According to DFT (r2SCAN), the (11-21) surface of YNiIn (P-62m) has an adsorption energy of O by r2SCAN of -2.213 eV.

At the DFT (r2SCAN) level, Pd9Si2 (Pnma) (remark: +0.57 eV on another face) shows an adsorption energy of O by r2SCAN of 0.16 eV.

At the DFT (r2SCAN) level, the (111) ZnCu6O8 surface (Fm-3m) shows an adsorption energy of O by r2SCAN of 3.20 eV, an adsorption energy of OH by r2SCAN of 0.86 eV and an adsorption energy of O less that of OH by r2SCAN of 2.34 eV.

According to DFT (r2SCAN), the (100) Rh5CrMg2B2 surface (P4/mbm) has an adsorption energy of O by r2SCAN of -1.37 eV, an adsorption energy of CO by r2SCAN of -2.30 eV and an adsorption energy of O less that of CO by r2SCAN of 0.933 eV.

At the DFT (r2SCAN) level, the (104) Al4Fe3Mn surface (P4/mmm) shows an adsorption energy of O by r2SCAN of -1.29 eV, an adsorption energy of C by r2SCAN of 2.62 eV and an adsorption energy of C less that of O by r2SCAN of 3.903 eV.

According to DFT (r2SCAN), the (110) Cu9KSi4 surface (I4/mcm) (slab: large) has an adsorption energy of O by r2SCAN of -0.57 eV.

According to DFT (r2SCAN), the (11-1) BeIr2Dy2 surface (C2/c) has an adsorption energy of O by r2SCAN of -2.45 eV, an adsorption energy of C by r2SCAN of 2.00 eV and an adsorption energy of C less that of O by r2SCAN of 4.459 eV.

At the DFT (r2SCAN) level, the (112) AgCeAs2 surface (P4/nmm) shows an adsorption energy of O by r2SCAN of -0.52 eV, an adsorption energy of OOH by r2SCAN of 2.12 eV and an adsorption energy of O less that of OOH by r2SCAN of -2.64 eV.

At the DFT (r2SCAN) level, the (001) surface of RhBi3 (Pnma) shows an adsorption energy of O by r2SCAN of 0.977 eV, an adsorption energy of OOH by r2SCAN of 3.71 eV and an adsorption energy of O less that of OOH by r2SCAN of -2.74 eV.

At the DFT (r2SCAN) level, the (10-10) Cr3Ta2Si surface (P6_3/mmc) (slab: large) shows an adsorption energy of O by r2SCAN of -3.051 eV.

According to DFT (r2SCAN), AgLaSb2 (P4/nmm) (remark: −1.32 eV on another face) has an adsorption energy of O by r2SCAN of -0.513 eV.

According to DFT (r2SCAN), the (0001) TlZr3C2 surface (P6_3/mmc) has an adsorption energy of O by r2SCAN of -3.47 eV.

According to DFT (r2SCAN), the (015) surface of Nb2Pt3 (Immm) (slab: large) has an adsorption energy of O by r2SCAN of -2.18 eV.

According to DFT (r2SCAN), the (110) AlFe8 surface (I4/mmm) (slab: large) has an adsorption energy of O by r2SCAN of -1.22 eV, an adsorption energy of OH by r2SCAN of -1.37 eV and an adsorption energy of O less that of OH by r2SCAN of 0.15 eV.

According to DFT (r2SCAN), the (001) parkerite-type Bi2Rh3Se2 surface has an adsorption energy of O by r2SCAN of 2.052 eV, an adsorption energy of OOH by r2SCAN of 4.04 eV and an adsorption energy of O less that of OOH by r2SCAN of -1.98 eV.

According to DFT (r2SCAN), the (110) FeTa4Ge surface (P4/mcc) (slab: large) has an adsorption energy of O by r2SCAN of -2.69 eV.

At the DFT (r2SCAN) level, the (010) MoYC2 surface (Pnma) (slab: large) shows an adsorption energy of O by r2SCAN of -1.82 eV.

At the DFT (r2SCAN) level, LaAuBi2 (P4/nmm) shows an adsorption energy of O by r2SCAN of -0.872 eV, an adsorption energy of OOH by r2SCAN of 2.25 eV and an adsorption energy of O less that of OOH by r2SCAN of -3.12 eV.

According to DFT (r2SCAN), the (100) AlVMn2 surface (Fm-3m) has an adsorption energy of O by r2SCAN of -1.78 eV, an adsorption energy of C by r2SCAN of 1.04 eV and an adsorption energy of C less that of O by r2SCAN of 2.82 eV.

At the DFT (r2SCAN) level, Ni4Nb5P4 (I4/m) (remark: −2.42 eV and −2.06 eV on other faces) shows an adsorption energy of O by r2SCAN of -2.39 eV.

According to DFT (r2SCAN), the (130) Zr3SiC surface (Cmcm) has an adsorption energy of O by r2SCAN of -3.515 eV.

According to DFT (r2SCAN), the (100) SnRh2Sc6 surface (Immm) has an adsorption energy of O by r2SCAN of -3.52 eV, an adsorption energy of CO by r2SCAN of -2.73 eV and an adsorption energy of O less that of CO by r2SCAN of -0.796 eV.

At the DFT (r2SCAN) level, the (121) Ir4Ru surface (I4/m) (slab: large) shows an adsorption energy of O by r2SCAN of 0.38 eV.

According to DFT (r2SCAN), the (110) Co7Fe9 surface (Pm-3m) has an adsorption energy of O by r2SCAN of -1.08 eV.